Calculated properties

With DFT (r2SCAN), we obtain for double perovskite LiLa2NbO6 an ε(0) of 34. Calculations on Ag2Ti4O9 (C2/m) with DFT (r2SCAN) yield an ε(0) of 19.